| compound | system | theory | remark | electron affinity from the bulk CBM, averaged over both surfaces [eV] |
|---|---|---|---|---|
| isolated slab with 6 metal-atom layers built from bulk P21/c Hf₀.₅Zr₀.₅O₂ in the (100) orientation | alternating Hf and Zr planes, bare surfaces | r2SCAN+rVV10 | not checked against measurements; the k-mesh can miss a band edge | 3.56 |